First-principles data

At the PET-MAD-S 1.6 (machine-learned potential) level, 15R-zinc sulphide (under biaxial strain of +3% in the (0001) plane) shows a strain energy Es of 16.24 meV per atom and a half-trace of the in-plane stress tensor (compression negative) of 4.247 GPa.